Simulation summary

crystal & symmetry & observed & functional & result \\
\hline
Os2ReO6 & P21/c & - & r²SCAN & mean energy of the filled oxygen p states -5.96 eV \\
AlB$_{4}$O$_{12}$Sc$_{3}$ & R32, no. 155 & - & r²SCAN & magnetization M 0.00 μB per atom \\
AgNa$_{2}$S$_{4}$Sb & I$\bar{4}$, no. 82 & - & r²SCAN & enthalpy of formation -0.67 eV atom⁻¹ \\
AgNiF3 & C2/m & - & r2SCAN+U & largest atomic magnetic moment 1.75 μB; magnetization 0.00 T; FM stabilisation energy against the most favourable competing order -13 meV per magnetic atom \\
B$_{2}$O$_{3}$-II & - & B2O3 (phase not stated): band gap 9.0 eV & TASK & theoretical band-gap energy 11.00 eV \\
AlF$_{5}$RbTl & Pmmm, no. 47 & - & r²SCAN & cell volume per atom 18.1 Å³ per atom \\
CuFe$_{2}$KS$_{4}$ & I$\bar{4}$m2, no. 119 & - & r²SCAN & density 3.51 g/cm³; formation energy ΔE$_{cp}$ relative to the most competing phases 32 meV per atom; cohesive energy per atom 4.00 eV atom⁻¹ \\
CoF$_{6}$Mn & C2, no. 5 & - & r2SCAN+U & cell volume per atom 12.2 Å³ per atom \\